Computed values

bare copper(111), methoxo(methyl)bis(methylcyclopentadienyl)hafnium adsorbed on a full inhibitor layer of butylphosphonic acid (bound by BuPO3H2 → PC4H10O3* + ½ H2; 5.4 per nm²), less one molecule per cell,, surface cell area 1.48 nm² by transition-state theory on r²SCAN+rVV10 (remark: not checked against measurements; the reference layer relaxed to a lower form; with estimated vibrations) => log10 of the molecular desorption rate constant in s⁻¹ at 150 °C 12.8
low-density a-InGaZnO4 (ρ = 5.53 g/cm³), Zn atom (bonded to 3 O at 1.87 to 2.04 Å), quenched, defect-free, sample ID 8 by HSE06 on r²SCAN geometries (remark: such values missed their lab check; a learned potential made the glass; the sign means little, as η is near 1) => ⁶⁷Zn quadrupolar coupling constant C_Q 46.8 MHz
a-SiO2 (4.1 OH/nm²), reaction O-[C3H9Si]* + MoCl5 → O-MoCl4* + [C3H9Si]Cl at a full inhibitor layer of (dimethylamino)trimethylsilane (bound by SiMe3(NMe2) + H* → SiC3H9* + C2H7N; 2.8 per nm²), less one molecule per cell,, surface cell area 1.45 nm² by optB88-vdW//r²SCAN+rVV10 (remark: not checked against measurements; an unconfirmed saddle; one patch of a glass that a learned potential made; the slab has a lower form) => energy of the transition state with respect to the separated reactants 0.98 eV, activation barrier relative to the adsorbed state 1.84 eV
gaseous SnMe(NMe2)2, name: bis(dimethylamido)(methyl)tin by ωB97X-D3(BJ) => Hirshfeld spin population per dimethylamido ligand (lowest value) 0.14, highest Hirshfeld fragment spin population among the dimethylamido ligands 0.21
Ti-doped Pt(111) (one substitutional dopant, site 4.6 Å below the surface) by rev-vdW-DF2 => height h of Ti above the top atoms of the bare surface -4.56 Å, off-site relaxation distance of titanium 0.02 Å, d_min(Ti–Pt) 2.71 Å, net charge on titanium (Bader partitioning) 1.55 e, largest atomic displacement in the host lattice 0.07 Å
alpha-Al2O3 (space group R-3c), C on Al's site next to a vacancy of Al, charge +2, spin 2, about C1 symmetry, nucleus: O with 4 Al at 1.87 to 1.99 Å, 6.24 Å from the atom with the most spin by PBEsol on HSE06 geometries (remark: the ground state is unsure) => ¹⁷O isotropic hyperfine coupling constant -4.29 MHz, anisotropic ¹⁷O hyperfine coupling constant b (A∥ = a + 2b) -6.10 MHz, ¹⁷O quadrupole coupling constant 3.04 MHz, Voronoi atomic spin population ρ 0.150 electrons
unsupported (-201) thin film of β-phase (C2/m) Ga2O3 with a thickness of 6 cation layers, indexed on a 12.2 × 3.0 × 5.8 Å cell, 2×1 cell, with 1 × (3 O replaced by 2 N) on each face per 45 Å² cell by PBEsol on r²SCAN+rVV10 geometries (remark: not checked against measurements) => surface energy σ (mean of both faces, relative to the crystal and free NH3 and H2O at 0 K) 2.1 J m-2, energy relative to the bulk β (C2/m) phase and free NH3 and H2O at 0 K 484.4 meV per cation, substitution energy relative to the bare film per 3 O replaced with 2 N, with NH3 as reactant and H2O as product (negative if favourable) 3.253 eV, abs. face-to-face vacuum-level offset 0.00 eV
β-Si3N4 (space group P63/m), Ge on Si's site next to a vacancy of N, on the N site with 3 Si neighbours at a mean 1.73 Å, net spin 1 μB at charge 0 and 0 μB at charge -1, in a metastable form at charge -1 by HSE06 (remark: such barriers missed their lab check, and real ones can be far lower) => classical barrier for electron capture at charge state 0 (configuration-coordinate diagram) 0.82 eV, Marcus barrier for electron capture in charge state 0 0.70 eV, hole capture barrier from Marcus theory (initial charge state -1) 0.86 eV
process NbCl5(OH2)(g) + e⁻ → NbCl4(OH2)(g) + Cl⁺(g) + 2e⁻ by PBE0-D3(BJ)//ωB97X-D3(BJ) (remark: not checked against measurements) => thermochemical threshold at 0 K 15.84 eV
amorphous In-Ga-Zn oxide (In:Ga:Zn = 2:1:2), O atom (bonded to 2 In, 1 Ga and 1 Zn; 3.31 Å from the defect) at an O vacancy holding one H (charge +1; as H on metal; the missing O was bonded to 2 In and 2 Zn; nearest metals In at 2.1 Å, In at 2.3 Å, Zn at 2.5 Å, Zn at 3.1 Å and In at 3.7 Å) by r2SCAN (remark: not checked against measurements; a learned potential made the glass; without the cell's charged background, about 0.2 eV higher per unit of positive charge; with the core hole its sign may differ) => initial-state O 1s core-level binding energy shift relative to the O average in the defect-free film 0.07 eV, O 1s binding energy shift in the initial-state approximation, relative to the same atom without the defect -0.17 eV
chain-C6(ad) → 2 CCC(ad) on the Si termination of NiSi2(111), chain-C6: a chain of bare carbon atoms by harmonic transition-state theory on RPBE//rev-vdW-DF2 (remark: the surface itself rearranges; a much lower path may exist) => log10 of the forward rate coefficient in s⁻¹ at 200 °C -7.5, log10 of the forward rate coefficient in s⁻¹ at 300 °C -3.5, log10 of the forward rate coefficient in s⁻¹ at 400 °C -0.8
dimerized Si(100)-(2×1) surface saturated with one H atom per dimer atom, reaction Si-H* + SiH2I2 → Si-SiH2I* + HI, surface cell area 1.18 nm² by rev-vdW-DF2//r²SCAN+rVV10 (remark: not checked against measurements; other bonds change too) => adsorbed-product state energy with respect to the isolated reactants 0.14 eV, E(separated products) − E(separated reactants) 0.36 eV, product desorption energy 0.22 eV
the reaction WOF* → WO* + F* on W(110) by harmonic transition-state theory on rev-vdW-DF2 (remark: this method missed its lab check on barriers) => log10 of the forward rate coefficient in s⁻¹ at 200 °C -0.6, log10 of the forward rate coefficient in s⁻¹ at 300 °C 1.7, log10 of the forward rate coefficient in s⁻¹ at 400 °C 3.3, 300 °C reverse rate constant per site at unit coverages, log10(k/s⁻¹) 10.9
CH3CH(CH3)CH(CH3)CH3 adsorbed on Al-terminated RuAl(100) by detailed balance with unit sticking on r²SCAN+rVV10//rev-vdW-DF2 (remark: the same calculation in rev-vdW-DF2 missed its lab check on binding energies) => log10 of the desorption rate constant in s⁻¹ at 200 °C 10.7, log10 of the desorption rate constant in s⁻¹ at 300 °C 11.5, log10 of the desorption rate constant in s⁻¹ at 400 °C 12.1
scission of surface-bound Ru(CO)2 into surface-bound Ru(CO) and CO on Ru(0001) predosed with N to 3.9 atoms/nm², supercell area of 1.02 nm² by rev-vdW-DF2 (remark: the barrier may be too high, as the path starts above the reactants' lowest state; the search may have missed a lower arrangement of the layer) => transition-state Ru–C bond length for the bond being broken 3.13 Å, transition-state net Bader charge of the adsorbate -0.19 e, ΔZPE‡ (forward) -0.05 eV
molybdenum monophosphide (MoP) (space group P-6m2), free-standing (10-10) slab, 0.84 nm thick,, 6 atomic layers thick, different top and bottom surfaces, ordered adsorption of N (9.7 atoms/nm²) on the P-terminated top only, conduction along [0001] at 300 K by PBEsol on rescaled r²SCAN geometries (remark: not checked against measurements) => ballistic conductance per width G/W at -0.2 eV relative to the Fermi level 7.03 G₀/nm, ballistic conductance per width G/W at -0.1 eV relative to the Fermi level 6.41 G₀/nm, ballistic conductance per width G/W at +0.1 eV relative to the Fermi level 7.37 G₀/nm, ballistic conductance per width G/W at +0.2 eV relative to the Fermi level 8.23 G₀/nm
missing O atom with H added, near the boundary of amorphous SiO2 on amorphous InGaZnO4 (model 2), a-SiO2 side of interface 2, d = 0.5 Å by r2SCAN (remark: one site in one model; includes a wider rearrangement of the stack; the passivant doesn't stay bonded at the defect; its depth differs with its charge; not checked against measurements) => E_bind (> 0 if bound) relative to interstitial H 5.0 Å into amorphous SiO2, E_F at VBM (a-InGaZnO4) 0.69 eV
gaseous Mg(allyl)⁺, singlet, cation of: (allyl)magnesium by r²SCAN-D4//ωB97X-D3(BJ) => singlet–triplet electronic energy gap (E_T − E_S) 0.31 eV
2×1-reconstructed Ge(001), otherwise H-terminated, reaction Br* + H* → HBr(g) (recombinative desorption) at neighbouring atoms of two dimers in one row (Ge-Br and Ge-H), 2.56 nm² supercell by r²SCAN+rVV10 (remark: this method missed its lab check on barriers; no saddle was found) => activation barrier 2.55 eV
4H-carborundum, C_i–Si_C, 4H polytype, charge 0, C1 symmetry, local vibrational mode: the 2nd highest of 3 by r2SCAN (remark: may lie within the host's longitudinal optical band) => Δω_harm (¹²C→¹³C at defect C) -18.5 1/cm, harmonic frequency shift on substituting ¹³C for ¹²C at a neighbouring site 1.48 Å from the defect C atom -12.0 1/cm
a free-standing (-111) film of 6 cation layers cut from monoclinic (P21/c) Hf0.5Zr0.5O2, Hf and Zr in alternate planes, bare, doped with 1 La for Hf and 1 interstitial H per 44 Å² cell, dopants in the middle layers by LDA on r²SCAN+rVV10 geometries (remark: not checked against measurements) => dopant solution energy (H2O and hexagonal La2O3 consumed, monoclinic HfO2 formed) 0.475 eV per La, magnitude of the change in the vacuum-level step ΔE_vac due to doping 0.59 eV
single Fe atom on suspended single-layer GaSe with one V_Se in the top face, at the saddle point for penetration through the sheet by r²SCAN+rVV10 => sheet deformation energy 0.87 eV
monoclinic (P21/c) Hf0.5Zr0.5O2 with Al on 12.5% of the cation sites and compensating vacancies on 3.12% of the O sites, stress-free, one quasi-random Hf14Zr14Al4O62 cell by r²SCAN+rVV10 => mass density 7.499 g cm⁻³, effective polar-mode frequency 343 1/cm
a-HfO2 (6.7 OH/nm²), bis(cyclopentadienyl)dimethylhafnium adsorbed on a full inhibitor layer of acetylacetone (enol) (bound by Hacac + OH* → C5H7O2* + H2O; 3.3 per nm²), surface cell area 1.19 nm² by transition-state theory on rev-vdW-DF2//r²SCAN+rVV10 (remark: not checked against measurements; one patch of a glass that a learned potential made; with estimated vibrations) => log10 of the molecular desorption rate constant in s⁻¹ at 150 °C 12.4